Calculated properties

Within HISS, the AgCs2CuO4(010) surface (Amm2) (7.8 Å thick layer) is found to have an E_vac − E_VBM of 5.47 eV.

Al5As3Sb2 (Imm2) was studied in r2SCAN, where its directional harmonic mean hole mass ⟨1/mh*⟩⁻¹ equals 0.314 m_e.

Within PBEsol, Pb substituting for Sn in Ag2ZnSnS4 (I-42m) (1 in 4) is found to have a calculated E_LUMO − E_HOMO of 0.000 eV.

PdV5 (C2/m) was studied in r2SCAN, where its a-axis lattice constant equals 4.376 Å, its cell parameter along the b axis equals 12.27 Å and its lattice parameter c equals 3.002 Å.

La2Y2AlGa3 (P-4m2) was studied in PET-OMAD-S (machine-learned potential), where its vt (polycrystal) equals 1.950 km s⁻¹ and its Debye characteristic temperature from elastic data equals 226.2 K.

the AuV6(10-10) surface (R-3) (16.1 Å thick layer) was studied in r2SCAN, where its WF equals 4.30 eV.

the CHf2Sb(11-20) surface (R-3m) (8.5 Å thick layer) was studied in rev-vdW-DF2 (remark: doubtful: it includes the strain energy of another functional's geometry), where its surface energy equals 1.90 J/m².

Within r2SCAN, a substitutional Na impurity at the Al site (Na_Al) in theta-Al2Cu (I4/mcm) (3.12% Na-doped) (remark: doubtful) is found to have an electronic DOS in a window of about ±0.4 eV centered on the Fermi energy of 0.338 states/eV per atom.

Within PBEsol, a substitutional Au impurity at the Pt site (Au_Pt) in PtRhSi (F-43m) (1-in-8 replacement) is found to have an electronic DOS in a window of about ±0.4 eV centered on the Fermi energy of 0.304 states/eV per atom.

Within TASK, a neutral N monovacancy (V_N) (site 4 of 7) in Al3N7Sc3Y (Cm) (42-atom host supercell) is found to have a calculated E_LUMO − E_HOMO of 0.000 eV.

Within r2SCAN, a substitutional Cd impurity at the Al site (Cd_Al) in AlAs3B2 (I-4m2) (1-in-9 replacement) is found to have an a-axis lattice constant of 3.546 Å, a lattice parameter c of 15.85 Å, an average bond length at the dopant site (4 nearest neighbors) of 2.500 Å and a volume change per atom of 0.440 %.

ZrTiI5Br (Cm) was studied in PET-OMat-S (machine-learned potential) (remark: doubtful: it includes the strain energy of another functional's geometry), where its heat of formation equals -1.11 eV per atom.

Within r2SCAN, a substitutional O impurity at the C site (O_C) in rock-salt CTh (1-in-16 replacement) (remark: doubtful) is found to have a substitution energy of -5.95 eV.

A substitutional Sb impurity at the P site (Sb_P) (site 3 of 3) in Al4NP3 (R3m) (1-in-12 replacement) was studied in PET-OMat-S (machine-learned potential), where its substitution energy equals 2.04 eV.

Within HSE06, the (101) surface of Sr3Mg2 (P4/mmm) (12.3 Å film) (remark: doubtful) is found to have an electronic DOS in a window of about ±0.2 eV centered on the Fermi energy of 0.771 states/eV per atom.

Within LDA, Sb substituting for Bi in Sr3BiO6 (R-3) (1 in 4) is found to have an electronic DOS in a window of about ±0.4 eV centered on the Fermi energy of 0.983 states/eV per atom.